## AuAgLa2Ge2 (space group P-6m2)
r²SCAN results
mean Bader basin volume V_Bader of La: 22.6 Å^3
mean Bader basin volume V_Bader of Ag: 23.0 Å^3
mean Bader basin volume V_Bader of Au: 26.3 Å^3
mean Bader basin volume V_Bader of Ge: 25.0 Å^3

## NaCd2F5 (space group Cmcm)
r²SCAN results
mean Bader basin volume V_Bader of Na: 8.4 Å^3
mean Bader basin volume V_Bader of Cd: 15.3 Å^3
mean Bader basin volume V_Bader of F: 16.4 Å^3

## Ru3MnHf4 (space group P4/mmm)
r²SCAN results
mean Bader basin volume V_Bader of Hf: 13.2 Å^3
mean Bader basin volume V_Bader of Mn: 17.1 Å^3
mean Bader basin volume V_Bader of Ru: 20.8 Å^3

## C5H5CuN6O (space group P21/c)
r2SCAN+rVV10 results
mean Bader basin volume V_Bader of Cu: 13.0 Å^3
mean Bader basin volume V_Bader of C: 8.3 Å^3
mean Bader basin volume V_Bader of O: 17.4 Å^3
mean Bader basin volume V_Bader of N: 14.1 Å^3
mean Bader basin volume V_Bader of H: 4.4 Å^3

## DyLiS2 (space group R-3m)
r²SCAN results
mean Bader basin volume V_Bader of Li: 3.9 Å^3
mean Bader basin volume V_Bader of Dy: 15.2 Å^3
mean Bader basin volume V_Bader of S: 31.1 Å^3

## CuRh6Fe5 (space group Cmmm)
r²SCAN results
mean Bader basin volume V_Bader of Fe: 10.2 Å^3
mean Bader basin volume V_Bader of Rh: 16.3 Å^3
mean Bader basin volume V_Bader of Cu: 11.0 Å^3

## LaCa2 (space group Cm)
r²SCAN results
mean Bader basin volume V_Bader of Ca: 26.7 Å^3
mean Bader basin volume V_Bader of La: 64.8 Å^3

## Li6CdTl5 (space group Immm)
r²SCAN results
mean Bader basin volume V_Bader of Li: 3.8 Å^3
mean Bader basin volume V_Bader of Cd: 32.0 Å^3
mean Bader basin volume V_Bader of Tl: 36.9 Å^3